Computed values

According to HISS + transition-state theory with r2SCAN prefactors, vacant O site in amorphous In–Ga–Zn oxide (In:Ga:Zn = 2:1:3) (number of atoms: 162, sample index: 6) (remark: a learned potential made the glass; not checked against measurements; the highest saddle's energy is only estimated) has a log₁₀(D / cm² s⁻¹) in charge state +2 at 100 °C of -22.0, a log₁₀(D / cm² s⁻¹) in charge state +2 at 200 °C of -17.8, a log₁₀(D / cm² s⁻¹) in charge state +2 at 300 °C of -15.0 and a log₁₀(D / cm² s⁻¹) in charge state +2 at 400 °C of -13.1.
According to r2SCAN + transition-state theory, H interstitial in amorphous InGaZnO4 (cooling rate 3 K/ps) (number of atoms: 168, sample index: 8) (remark: a learned potential made the glass; the activation energy is too high, to judge by measurements) has a log₁₀(D / cm² s⁻¹) in charge state +1 at 100 °C of -19.1, a log₁₀(D / cm² s⁻¹) in charge state +1 at 200 °C of -15.4, a log₁₀(D / cm² s⁻¹) in charge state +1 at 300 °C of -13.0 and a log₁₀(D / cm² s⁻¹) in charge state +1 at 400 °C of -11.3.
At the r2SCAN + transition-state theory level, interstitial H in a non-crystalline In-Ga-Zn mixed oxide (In:Ga:Zn = 1:2:1 by moles of metal) (number of atoms: 171, sample index: 6) (remark: a learned potential made the glass; the activation energy is too high, to judge by measurements) shows a log₁₀(D / cm² s⁻¹) in charge state +1 at 100 °C of -17.8, a log₁₀(D / cm² s⁻¹) in charge state +1 at 200 °C of -14.4, a log₁₀(D / cm² s⁻¹) in charge state +1 at 300 °C of -12.2 and a log₁₀(D / cm² s⁻¹) in charge state +1 at 400 °C of -10.6.
According to r2SCAN + transition-state theory, H interstitial in amorphous In-Ga-O (In:Ga = 3:1) (number of atoms: 180, sample index: 2) (remark: a learned potential made the glass; the activation energy is too high, to judge by measurements) has a log₁₀(D / cm² s⁻¹) in charge state +1 at 100 °C of -19.1, a log₁₀(D / cm² s⁻¹) in charge state +1 at 200 °C of -15.7, a log₁₀(D / cm² s⁻¹) in charge state +1 at 300 °C of -13.5 and a log₁₀(D / cm² s⁻¹) in charge state +1 at 400 °C of -12.0.
At the DD-PBE0 + transition-state theory with r2SCAN prefactors level, interstitial H in amorphous In-Zn oxide (In:Zn = 1:3) (153-atom sample no. 6) (remark: a learned potential made the glass; the activation energy is too high, to judge by measurements) shows a log₁₀(D / cm² s⁻¹) in charge state +1 at 100 °C of -21.9, a log₁₀(D / cm² s⁻¹) in charge state +1 at 200 °C of -17.5, a log₁₀(D / cm² s⁻¹) in charge state +1 at 300 °C of -14.7 and a log₁₀(D / cm² s⁻¹) in charge state +1 at 400 °C of -12.8.
At the HISS + transition-state theory with r2SCAN prefactors level, H interstitial in amorphous Ga-Zn-O (Ga:Zn = 1:2) (number of atoms: 156, sample index: 3) (remark: a learned potential made the glass; the activation energy is too high, to judge by measurements) shows a log₁₀(D / cm² s⁻¹) in charge state +1 at 100 °C of -23.2, a log₁₀(D / cm² s⁻¹) in charge state +1 at 200 °C of -18.3, a log₁₀(D / cm² s⁻¹) in charge state +1 at 300 °C of -15.1 and a log₁₀(D / cm² s⁻¹) in charge state +1 at 400 °C of -12.9.
According to HSE06 (relaxed in HSE06) + transition-state theory with r2SCAN prefactors, a-Ga2O3 containing one V_O (number of atoms: 180, sample index: 7) (remark: a learned potential made the glass; not checked against measurements; corrected for the glass's own relaxation) has a log₁₀(D / cm² s⁻¹) in charge state +2 at 100 °C of -21.9, a log₁₀(D / cm² s⁻¹) in charge state +2 at 200 °C of -17.4, a log₁₀(D / cm² s⁻¹) in charge state +2 at 300 °C of -14.6 and a log₁₀(D / cm² s⁻¹) in charge state +2 at 400 °C of -12.6.
According to HSE06 (relaxed in HSE06) + transition-state theory with r2SCAN prefactors, O-vacancy defect in an a-Ga-Zn-O film composition of Ga:Zn = 2:1 (atomic) (number of atoms: 168, sample index: 8) (remark: a learned potential made the glass; not checked against measurements; the highest saddle's energy is only estimated; corrected for the glass's own relaxation) has a common logarithm of the defect's effective diffusion coefficient in cm² s⁻¹, 100 °C, EF = EC, trapping at charge 0 included of -35.2, a common logarithm of the defect's effective diffusion coefficient in cm² s⁻¹, 200 °C, EF = EC, trapping at charge 0 included of -28.0, a common logarithm of the defect's effective diffusion coefficient in cm² s⁻¹, 300 °C, EF = EC, trapping at charge 0 included of -23.3 and a common logarithm of the defect's effective diffusion coefficient in cm² s⁻¹, 400 °C, EF = EC, trapping at charge 0 included of -20.0.
At the HISS + transition-state theory with r2SCAN prefactors level, interstitial H in amorphous In-Ga-Zn oxide (In:Ga:Zn = 3:1:1) (168-atom sample no. 5) (remark: a learned potential made the glass; the activation energy is too high, to judge by measurements; the highest saddle's energy is only estimated) shows a log₁₀(D / cm² s⁻¹) in charge state +1 at 100 °C of -18.6, a log₁₀(D / cm² s⁻¹) in charge state +1 at 200 °C of -14.8, a log₁₀(D / cm² s⁻¹) in charge state +1 at 300 °C of -12.4 and a log₁₀(D / cm² s⁻¹) in charge state +1 at 400 °C of -10.7.
According to DD-PBE0 + transition-state theory with r2SCAN prefactors, interstitial H in a non-crystalline In-Ga-Zn mixed oxide (In:Ga:Zn = 3:2:1 by moles of metal) (number of atoms: 174, sample index: 5) (remark: a learned potential made the glass; the activation energy is too high, to judge by measurements) has a log₁₀(D / cm² s⁻¹) in charge state +1 at 100 °C of -14.9, a log₁₀(D / cm² s⁻¹) in charge state +1 at 200 °C of -12.1, a log₁₀(D / cm² s⁻¹) in charge state +1 at 300 °C of -10.4 and a log₁₀(D / cm² s⁻¹) in charge state +1 at 400 °C of -9.2.
According to r2SCAN + transition-state theory, interstitial H in a non-crystalline In-Ga-Zn mixed oxide (In:Ga:Zn = 2:1:1 by moles of metal) (number of atoms: 171, sample index: 3) (remark: a learned potential made the glass; the activation energy is too high, to judge by measurements) has a log₁₀(D / cm² s⁻¹) in charge state +1 at 100 °C of -18.8, a log₁₀(D / cm² s⁻¹) in charge state +1 at 200 °C of -15.0, a log₁₀(D / cm² s⁻¹) in charge state +1 at 300 °C of -12.5 and a log₁₀(D / cm² s⁻¹) in charge state +1 at 400 °C of -10.8.
According to DD-PBE0 + transition-state theory with r2SCAN prefactors, vacant O site in amorphous In–Ga–Zn oxide (In:Ga:Zn = 4:2:3) (average of all samples) (remark: a learned potential made the glass; not checked against measurements) has a log₁₀(D / cm² s⁻¹) in charge state +2 at 100 °C of -20.2, a log₁₀(D / cm² s⁻¹) in charge state +2 at 200 °C of -16.1, a log₁₀(D / cm² s⁻¹) in charge state +2 at 300 °C of -13.5 and a log₁₀(D / cm² s⁻¹) in charge state +2 at 400 °C of -11.6.
At the HSE06 + transition-state theory with r2SCAN prefactors level, O-vacancy defect in an a-Ga-Zn-O film composition of Ga:Zn = 1:1 (atomic) (average of all samples) (remark: a learned potential made the glass; not checked against measurements) shows a common logarithm of the defect's effective diffusion coefficient in cm² s⁻¹, 100 °C, EF = EC, trapping at charge 0 included of -28.1, a common logarithm of the defect's effective diffusion coefficient in cm² s⁻¹, 200 °C, EF = EC, trapping at charge 0 included of -22.2, a common logarithm of the defect's effective diffusion coefficient in cm² s⁻¹, 300 °C, EF = EC, trapping at charge 0 included of -18.4 and a common logarithm of the defect's effective diffusion coefficient in cm² s⁻¹, 400 °C, EF = EC, trapping at charge 0 included of -15.8.
At the r2SCAN + transition-state theory level, vacant O site in amorphous In–Ga–Zn oxide (In:Ga:Zn = 1:3:2) (number of atoms: 168, sample index: 5) (remark: a learned potential made the glass; not checked against measurements) shows a log₁₀(D / cm² s⁻¹) in charge state +2 at 100 °C of -22.1, a log₁₀(D / cm² s⁻¹) in charge state +2 at 200 °C of -17.6, a log₁₀(D / cm² s⁻¹) in charge state +2 at 300 °C of -14.7 and a log₁₀(D / cm² s⁻¹) in charge state +2 at 400 °C of -12.6.
According to r2SCAN + transition-state theory, O-vacancy defect in an a-In-Zn-O film composition of In:Zn = 1:5 (atomic) (number of atoms: 150, sample index: 1) (remark: a learned potential made the glass; not checked against measurements; corrected for the glass's own relaxation) has a common logarithm of the defect's effective diffusion coefficient in cm² s⁻¹, 100 °C, EF = EC, trapping at charge 0 included of -14.7, a common logarithm of the defect's effective diffusion coefficient in cm² s⁻¹, 200 °C, EF = EC, trapping at charge 0 included of -11.7, a common logarithm of the defect's effective diffusion coefficient in cm² s⁻¹, 300 °C, EF = EC, trapping at charge 0 included of -9.7 and a common logarithm of the defect's effective diffusion coefficient in cm² s⁻¹, 400 °C, EF = EC, trapping at charge 0 included of -8.4.
At the HISS + transition-state theory with r2SCAN prefactors level, an O vacancy in amorphous Ga-Zn oxide (Ga:Zn = 1:5) (150-atom sample no. 5) (remark: a learned potential made the glass; not checked against measurements) shows a log₁₀(D / cm² s⁻¹) in charge state +2 at 100 °C of -21.5, a log₁₀(D / cm² s⁻¹) in charge state +2 at 200 °C of -17.3, a log₁₀(D / cm² s⁻¹) in charge state +2 at 300 °C of -14.5 and a log₁₀(D / cm² s⁻¹) in charge state +2 at 400 °C of -12.6.
According to r2SCAN + transition-state theory, H interstitial in amorphous In-Ga-O (In:Ga = 1:5) (number of atoms: 180, sample index: 2) (remark: a learned potential made the glass; the activation energy is too high, to judge by measurements) has a log₁₀(D / cm² s⁻¹) in charge state +1 at 100 °C of -19.5, a log₁₀(D / cm² s⁻¹) in charge state +1 at 200 °C of -15.9, a log₁₀(D / cm² s⁻¹) in charge state +1 at 300 °C of -13.5 and a log₁₀(D / cm² s⁻¹) in charge state +1 at 400 °C of -11.9.
According to r2SCAN + transition-state theory, vacant O site in amorphous In–Ga–Zn oxide (In:Ga:Zn = 1:3:6) (number of atoms: 154, sample index: 1) (remark: a learned potential made the glass; not checked against measurements) has a common logarithm of the defect's effective diffusion coefficient in cm² s⁻¹, 100 °C, EF = EC, trapping at charge 0 included of -20.7, a common logarithm of the defect's effective diffusion coefficient in cm² s⁻¹, 200 °C, EF = EC, trapping at charge 0 included of -16.4, a common logarithm of the defect's effective diffusion coefficient in cm² s⁻¹, 300 °C, EF = EC, trapping at charge 0 included of -13.7 and a common logarithm of the defect's effective diffusion coefficient in cm² s⁻¹, 400 °C, EF = EC, trapping at charge 0 included of -11.8.
At the r2SCAN + transition-state theory level, vacant O site in amorphous In–Ga–Zn oxide (In:Ga:Zn = 1:1:4) (number of atoms: 156, sample index: 5) (remark: a learned potential made the glass; not checked against measurements; corrected for the glass's own relaxation) shows a log₁₀(D / cm² s⁻¹) in charge state +2 at 100 °C of -18.4, a log₁₀(D / cm² s⁻¹) in charge state +2 at 200 °C of -14.9, a log₁₀(D / cm² s⁻¹) in charge state +2 at 300 °C of -12.6 and a log₁₀(D / cm² s⁻¹) in charge state +2 at 400 °C of -11.0.
According to r2SCAN + transition-state theory, O-vacancy defect in an a-In-Zn-O film composition of In:Zn = 1:1 (atomic) (average of all samples) (remark: a learned potential made the glass; not checked against measurements) has a log₁₀(D / cm² s⁻¹) in charge state +2 at 100 °C of -17.7, a log₁₀(D / cm² s⁻¹) in charge state +2 at 200 °C of -14.5, a log₁₀(D / cm² s⁻¹) in charge state +2 at 300 °C of -12.4 and a log₁₀(D / cm² s⁻¹) in charge state +2 at 400 °C of -10.9.
According to HISS + transition-state theory with r2SCAN prefactors, vacant O site in amorphous In–Ga–Zn oxide (In:Ga:Zn = 1:1:2) (number of atoms: 162, sample index: 8) (remark: a learned potential made the glass; not checked against measurements; corrected for the glass's own relaxation) has a common logarithm of the defect's effective diffusion coefficient in cm² s⁻¹, 100 °C, EF = EC, trapping at charge 0 included of -25.2, a common logarithm of the defect's effective diffusion coefficient in cm² s⁻¹, 200 °C, EF = EC, trapping at charge 0 included of -19.8, a common logarithm of the defect's effective diffusion coefficient in cm² s⁻¹, 300 °C, EF = EC, trapping at charge 0 included of -16.2 and a common logarithm of the defect's effective diffusion coefficient in cm² s⁻¹, 400 °C, EF = EC, trapping at charge 0 included of -13.7.
At the r2SCAN + transition-state theory level, interstitial H in amorphous In-Zn oxide (In:Zn = 5:1) (174-atom sample no. 2) (remark: a learned potential made the glass; the activation energy is too high, to judge by measurements) shows a log₁₀(D / cm² s⁻¹) in charge state +1 at 100 °C of -14.5, a log₁₀(D / cm² s⁻¹) in charge state +1 at 200 °C of -11.8, a log₁₀(D / cm² s⁻¹) in charge state +1 at 300 °C of -10.1 and a log₁₀(D / cm² s⁻¹) in charge state +1 at 400 °C of -8.9.
At the DD-PBE0 + transition-state theory with r2SCAN prefactors level, interstitial H in a non-crystalline In-Ga-Zn mixed oxide (In:Ga:Zn = 5:1:3 by moles of metal) (number of atoms: 168, sample index: 4) (remark: a learned potential made the glass; the activation energy is too high, to judge by measurements) shows a log₁₀(D / cm² s⁻¹) in charge state +1 at 100 °C of -19.9, a log₁₀(D / cm² s⁻¹) in charge state +1 at 200 °C of -16.2, a log₁₀(D / cm² s⁻¹) in charge state +1 at 300 °C of -13.7 and a log₁₀(D / cm² s⁻¹) in charge state +1 at 400 °C of -12.0.
At the r2SCAN + transition-state theory level, H interstitial in amorphous Ga-Zn-O (Ga:Zn = 5:1) (number of atoms: 174, sample index: 7) (remark: a learned potential made the glass; the activation energy is too high, to judge by measurements) shows a common logarithm of the defect's effective diffusion coefficient in cm² s⁻¹, 100 °C, EF = EC, trapping at charge -1 included of -16.5, a common logarithm of the defect's effective diffusion coefficient in cm² s⁻¹, 200 °C, EF = EC, trapping at charge -1 included of -13.3, a common logarithm of the defect's effective diffusion coefficient in cm² s⁻¹, 300 °C, EF = EC, trapping at charge -1 included of -11.2 and a common logarithm of the defect's effective diffusion coefficient in cm² s⁻¹, 400 °C, EF = EC, trapping at charge -1 included of -9.8.
According to DD-PBE0 + transition-state theory with r2SCAN prefactors, O-vacancy defect in an a-In-Ga-O film composition of In:Ga = 2:1 (atomic) (number of atoms: 180, sample index: 3) (remark: a learned potential made the glass; not checked against measurements) has a common logarithm of the defect's effective diffusion coefficient in cm² s⁻¹, 200 °C, EF = EC, trapping at charge 0 included of -14.0, a common logarithm of the defect's effective diffusion coefficient in cm² s⁻¹, 300 °C, EF = EC, trapping at charge 0 included of -11.6 and a common logarithm of the defect's effective diffusion coefficient in cm² s⁻¹, 400 °C, EF = EC, trapping at charge 0 included of -9.9.
At the r2SCAN + transition-state theory level, interstitial H in a non-crystalline In-Ga-Zn mixed oxide (In:Ga:Zn = 10:1:1 by moles of metal) (number of atoms: 177, sample index: 7) (remark: a learned potential made the glass; the activation energy is too high, to judge by measurements) shows a log₁₀(D / cm² s⁻¹) in charge state +1 at 100 °C of -17.4, a log₁₀(D / cm² s⁻¹) in charge state +1 at 200 °C of -13.9, a log₁₀(D / cm² s⁻¹) in charge state +1 at 300 °C of -11.6 and a log₁₀(D / cm² s⁻¹) in charge state +1 at 400 °C of -10.0.
At the r2SCAN + transition-state theory level, O-vacancy defect in an a-In-Ga-O film composition of In:Ga = 1:2 (atomic) (number of atoms: 180, sample index: 7) (remark: a learned potential made the glass; not checked against measurements) shows a common logarithm of the defect's effective diffusion coefficient in cm² s⁻¹, 100 °C, EF = EC, trapping at charge 0 included of -25.1, a common logarithm of the defect's effective diffusion coefficient in cm² s⁻¹, 200 °C, EF = EC, trapping at charge 0 included of -20.1, a common logarithm of the defect's effective diffusion coefficient in cm² s⁻¹, 300 °C, EF = EC, trapping at charge 0 included of -16.9 and a common logarithm of the defect's effective diffusion coefficient in cm² s⁻¹, 400 °C, EF = EC, trapping at charge 0 included of -14.6.
According to r2SCAN + transition-state theory, O-vacancy defect in an a-In-Zn-O film composition of In:Zn = 1:2 (atomic) (number of atoms: 156, sample index: 2) (remark: a learned potential made the glass; not checked against measurements; corrected for the glass's own relaxation) has a common logarithm of the defect's effective diffusion coefficient in cm² s⁻¹, 300 °C, EF = EC, trapping at charge 0 included of -11.3 and a common logarithm of the defect's effective diffusion coefficient in cm² s⁻¹, 400 °C, EF = EC, trapping at charge 0 included of -9.6.
At the r2SCAN + transition-state theory level, a-In2O3 containing one V_O (number of atoms: 180, sample index: 1) (remark: a learned potential made the glass; not checked against measurements; the highest saddle's energy is only estimated; corrected for the glass's own relaxation; a lower path may be missing) shows a log₁₀(D / cm² s⁻¹) in charge state +2 at 100 °C of -12.4, a log₁₀(D / cm² s⁻¹) in charge state +2 at 200 °C of -10.2, a log₁₀(D / cm² s⁻¹) in charge state +2 at 300 °C of -8.9 and a log₁₀(D / cm² s⁻¹) in charge state +2 at 400 °C of -7.9.
According to HSE06 + transition-state theory with r2SCAN prefactors, an O vacancy in amorphous In-Ga-Zn oxide (In:Ga:Zn = 1:4:1) (174-atom sample no. 8) (remark: a learned potential made the glass; not checked against measurements) has a common logarithm of the defect's effective diffusion coefficient in cm² s⁻¹, 100 °C, EF = EC, trapping at charge 0 included of -20.9, a common logarithm of the defect's effective diffusion coefficient in cm² s⁻¹, 200 °C, EF = EC, trapping at charge 0 included of -16.6, a common logarithm of the defect's effective diffusion coefficient in cm² s⁻¹, 300 °C, EF = EC, trapping at charge 0 included of -13.7 and a common logarithm of the defect's effective diffusion coefficient in cm² s⁻¹, 400 °C, EF = EC, trapping at charge 0 included of -11.7.